* Im-3m Fe(111) on P63/mmc InSe(0001): r2SCAN+rVV10 (remark: this method failed a lab check: work of separation) ideal work of separation 1.15 J m⁻²